ordered Hf$_{0.5}$Ti$_{0.5}$Nb$_2$ (Amm2), 1/1 superlattice | HSE06 | calculated band gap 0.00 eV